First-principles data

1. clean GaAs(110), recoil ejection of Ga from the surface, kick 25° from the outward normal at a random open azimuth to the Ga atom with 3 Ga-As bonds to the surface, 0.66 Å below the highest atom, 1.35 nm² cell at 0 K: r²SCAN molecular dynamics (remark: not checked against measurements; it probably has to squeeze past another atom; from the kinematics of one elastic head-on hit from behind, so not a sputtering threshold) minimum incident He ion energy to reach the recoil threshold 31.2 eV, minimum incident Ne ion energy to reach the recoil threshold 9.19 eV, minimum incident Ar ion energy to reach the recoil threshold 6.91 eV, minimum incident Kr ion energy to reach the recoil threshold 6.46 eV, minimum incident Xe ion energy to reach the recoil threshold 7.07 eV, critical electron-beam energy for recoil ejection 174 keV
2. H/Si(100)-(2×1) (1 H per dimer atom, then H → I at 0.8 nm⁻²), recoil ejection of I from the surface, momentum imparted along the outward normal to the topmost atom, I, held to the surface by 1 I-Si bond, 1.18 nm² surface cell at 0 K: r²SCAN molecular dynamics (remark: this method missed its lab check on differences between elements' cohesive energies; from the kinematics of one elastic head-on hit from behind, so not a sputtering threshold) minimum incident He ion energy to reach the recoil threshold 34.9 eV, minimum incident Ne ion energy to reach the recoil threshold 8.74 eV, minimum incident Ar ion energy to reach the recoil threshold 5.68 eV, minimum incident Kr ion energy to reach the recoil threshold 4.32 eV, minimum incident Xe ion energy to reach the recoil threshold 4.14 eV, critical electron-beam energy for recoil ejection 200 keV
3. 2×1-reconstructed Si$_{0.5}$Ge$_{0.5}$(100) with one H on each dimer atom, modified by H-to-F replacement at 4.9 per nm², recoil ejection of Ge from the surface, kick along the outward normal to the Ge atom, which has 2 Ge-Si and 1 Ge-Ge bonds to the surface and lies 2.62 Å below the highest atom, 1.22 nm² cell at 0 K: r²SCAN molecular dynamics (remark: not checked against measurements; a weaker kick sends it skimming sideways, and might free it in the end; from the kinematics of one elastic head-on hit from behind, so not a sputtering threshold) minimum incident He ion energy to reach the recoil threshold 37.2 eV, minimum incident Ne ion energy to reach the recoil threshold 10.8 eV, minimum incident Ar ion energy to reach the recoil threshold 8.04 eV, minimum incident Kr ion energy to reach the recoil threshold 7.40 eV, minimum incident Xe ion energy to reach the recoil threshold 8.03 eV, critical electron-beam energy for recoil ejection 203 keV
4. reconstructed bare monoclinic HfO$_{2}$(001) with O then replaced by 2 Br at 0.9 per nm², recoil ejection of Br from the surface, primary knock-on atom Br, 0.69 Å deeper than the outermost atom, 3 Br–Hf bonds to the slab, directed along the normal toward vacuum, 1.06 nm² cell, 0 K: r²SCAN molecular dynamics (remark: not checked against measurements; from the kinematics of one elastic head-on hit from behind, so not a sputtering threshold) minimum incident He ion energy to reach the recoil threshold 33.4 eV, minimum incident Ne ion energy to reach the recoil threshold 9.42 eV, minimum incident Ar ion energy to reach the recoil threshold 6.82 eV, minimum incident Kr ion energy to reach the recoil threshold 6.07 eV, minimum incident Xe ion energy to reach the recoil threshold 6.45 eV, critical electron-beam energy for recoil ejection 187 keV
5. rearranged form of fluorinated wurtzite ZnO(10-10), with F, recoil ejection of O from the surface, primary knock-on atom O, 1.73 Å deeper than the outermost atom, 3 O–Zn bonds to the slab, directed along the normal toward vacuum, 1.34 nm² cell, 0 K: r²SCAN molecular dynamics (remark: not checked against measurements; from the kinematics of one elastic head-on hit from behind, so not a sputtering threshold) minimum incident He ion energy to reach the recoil threshold 11.1 eV, minimum incident Ne ion energy to reach the recoil threshold 7.19 eV, minimum incident Ar ion energy to reach the recoil threshold 8.69 eV, minimum incident Kr ion energy to reach the recoil threshold 13.2 eV, minimum incident Xe ion energy to reach the recoil threshold 18.3 eV, critical electron-beam energy for recoil ejection 49.3 keV
6. clean InAs(110), recoil ejection of As from the surface, T = 0 K, cell area A = 1.57 nm², outward recoil ⊥ surface, outermost As bound to 3 substrate In atoms: r²SCAN molecular dynamics (remark: not checked against measurements; from the kinematics of one elastic head-on hit from behind, so not a sputtering threshold) minimum incident He ion energy to reach the recoil threshold 33.8 eV, minimum incident Ne ion energy to reach the recoil threshold 9.73 eV, minimum incident Ar ion energy to reach the recoil threshold 7.17 eV, minimum incident Kr ion energy to reach the recoil threshold 6.53 eV, minimum incident Xe ion energy to reach the recoil threshold 7.03 eV, critical electron-beam energy for recoil ejection 188 keV